Computed values

| Formula | Symmetry | Functional | G-modulus [GPa] | E [GPa] | Transverse contraction ratio | Crystallographic density D$_{x}$ [g cm⁻³] | Bulk modulus [GPa] | Elastic anisotropy (universal index) |
|---|---|---|---|---|---|---|---|---|
| Cu4 Hf1 Mg1 | F-43m, cubic | DFT-r2SCAN | 66.0 | 170 | 0.29 | 8.96 | 133 | 0.21 |
| Cu8Zn | I4/mmm | DFT-r2SCAN | 54.7 | 147 | 0.34 | 9.09 | 157 | 1.9 |